1. clean α-Al2O3(0001) surface, surface Al atom (bonded to 3 O, and to S of the adsorbate; 0.5 Å above the adsorbate-free surface's top heavy atom) beside intact adsorbed COS, adsorbate coverage of 0.73 per nm²: HSE06 ΔSCF on r2SCAN+rVV10 geometries (remark: its lab check passed, but had no case like this) Al 2p3/2 CLS relative to the substrate component 0.55 eV